Simulation summary

r2SCAN+rVV10 predicts that a shorted capacitor of polar (Pca21) ZrO2 (001) between O-ended IrO2(100) electrodes (8 cation planes thick, rutile IrO2 strained to fit the film, single domain, polarization counted from cubic fluorite, polarized from bottom to top, with one O moved from the film's outermost layer into the electrode at the bottom interface, one per 80 Å², neutral cell) (remark: not checked against measurements; an electrode reconstructed; the film didn't stay uniform, so its phase and any polarization are only the starting ones) has a number of electrons donated by the defect to the bottom electrode's own atoms (Bader analysis) of 0.42, a defect-induced change in total Bader electron population of the top electrode's host atoms of 0.03, an AIM charge of the moved O of -0.40 e and a distance of the displaced O past the first metallic plane of the electrode of 1.32 Å.
r2SCAN+rVV10 gives a bilayer of GaSe-type GaInS2 (S-In-Ga-S from the bottom) on GaSe midway between AbbA BaaB and AbbA CbbC stacking (sites lettered from the bottom, anions in capitals, strained to a common lattice) (remark: not checked against measurements) a relative energy with respect to AbbA BaaB stacking of 15.57 meV per unit cell, a vertical separation between the closest atomic planes of neighboring layers of 3.308 Å and an electrostatic potential step Δφ across the slab (vacuum above minus below) of 333.8 mV.
rev-vdW-DF2 predicts that an ordered monolayer of the thiol C8H18S (R-SH → RS* + H*, R = octyl, H* on a surface anion) on bare tetragonal SrTiO3(001), SrO-ended (remark: not checked against measurements; a small difference, which magnifies errors; at one density or more, protons moved, so the layer isn't quite the equation's product) has a ΔE per added molecule (3.30 → 4.95 molecules/nm², ΔE < 0 favorable) of -1.4 eV.
r2SCAN+rVV10 on rescaled r2SCAN geometries gives bromine trapped by the ruthenium vacancy in ruthenium monoaluminide (RuAl) in Pm-3m (Br next to 8 Al and 6 Ru) (remark: not checked against measurements; the small cell strains the interstitial, raising its energy) a ZPE-uncorrected E_bind(Br_i–vacancy) with attraction taken as positive of 5.37 eV and a zero-point-corrected vacancy binding energy E_bind of interstitial Br (ZPE from r2SCAN, positive when binding is favorable) of 5.40 eV.
DD-PBE0 on r2SCAN geometries gives an added Ti atom in a-Si4O5N2 (charge 0, mean over cells) (remark: not checked against measurements; a learned potential made the glass; an electronic state is unsure) a migration energy barrier to a distance of 10 Å, referenced to the lowest site of 2.98 eV.
optB88-vdW//rev-vdW-DF2 predicts that Al(N(CH3)2)3F* → Al(N(CH3)2)3* + F* on the Al-terminated D0₂₃ ZrAl3(110) surface (remark: the same calculation in rev-vdW-DF2 missed its lab check) has an activation energy from the adsorbed reactant of 0.56 eV.
rev-vdW-DF2 predicts that an ordered monolayer of the thiol C6H6S (R-SH → RS* + ½ H2, R = phenyl) on bare Ti(0001) (4.49 molecules per nm², 2 per cell) (remark: this kind of calculation missed its lab check; r2SCAN+rVV10's magnetism here may be an artefact; a ring has leant over, and binds through its carbons; without spin, though the layer may be magnetic) has a monolayer thickness d between the uppermost atoms of the uncoated substrate and of the molecules, neglecting H of 4.1 Å.
HSE06 ΔSCF on r2SCAN+rVV10 geometries gives a surface O atom (bonded to 2 Hf, and to Sn of the adsorbate; 0.6 Å below the adsorbate-free surface's top heavy atom) beside the adsorbed product of the step O-H* + O-Sn(NMe2)3* → (O)2Sn(NMe2)2* + HNMe2 (earlier: Sn(NMe2)4 binds at O-H and loses NMe2 as HNMe2) on hydroxylated monoclinic HfO2(-111) surface (2.3 terminal OH/nm², 2.3 bridging OH/nm²) (coverage 0.76 per nm²) (remark: its lab check passed, but had no case like this; the product may have lower forms) an E_B(O 1s) (adsorbate-free surface E_vac = 0, calibrated to one experimental line) of 535.60 eV and a binding energy offset of the oxygen 1s photoemission peak from the substrate's own peak of 0.40 eV.
PBE0-D3(BJ) on r2SCAN+rVV10 geometries predicts that the reaction Si-C + H2 → Si-H + H-C of one molecule with one Si-C bond in amorphous SiCN:H with a hydrogen content of 21 at.% (simulation cell Si46N32C26H28) (at one 1.9 Å bond picked as typical, with the attacked Si bonded to 3 N and 1 C, and the leaving C to 1 H and 3 Si at angles of 87°, 123° and 136° to the bond) (remark: the same calculation in r2SCAN+rVV10 missed its lab check on reaction energies; the glass is a bond-switching model; this glass's gap and easiest reactions may be those of defects) has a reaction energy relative to the gas-phase molecule and the pristine glass (negative = exothermic) of 2.00 eV.
r2SCAN+rVV10 gives atomic F on a single SnS2 sheet (1T polytype, isolated adatom) (remark: this method missed its lab check on barriers) an activation energy for adatom hopping along the easiest direction of 0.487 eV.
LAK on r2SCAN geometries predicts that a Ga atom (bonded to 5 O; 3.33 Å from the defect) at interstitial H (charge -1; as H on metal; nearest metals Ga at 1.5 Å, Ga at 2.5 Å, Ga at 3.0 Å, Ga at 3.1 Å and Ga at 3.3 Å) in non-crystalline In-Ga oxide of metal composition In:Ga = 1:2 (remark: such values missed their lab check; a learned potential made the glass; usually not the lowest form at this charge) has a NQCC C_Q for Ga-71 of -19.6 MHz.
r2SCAN-D4/SMD//B3LYP-D4 gives the aqueous oxidation of the Si-Sb bond of Si(OH)3-SbH2 (a cluster model of antimony-doped silicon) by HO2⁻ (3 further explicit waters, etchant at 1 mol/L, multistep oxidation) (remark: this method missed its lab check) a Gibbs free energy of the reactant complex relative to the separated reactants at 25 °C of -20.1 kJ mol⁻¹, a Gibbs free energy change at 25 °C from the separated reactants to transition state 1 (Si-O bond-forming step) of 19.0 kJ mol⁻¹, a G_rel of the intermediate (adduct, 25 °C, separated reactants as reference) of -6.1 kJ mol⁻¹, a ΔG‡ of TS2 measured from the separated reactants at 25 °C (Sb–O formation with Si–Sb and O–O scission and H transfer) of -18.4 kJ mol⁻¹ and a G_rel of the product complex (25 °C, reference: infinitely separated reactants) of -435.2 kJ mol⁻¹.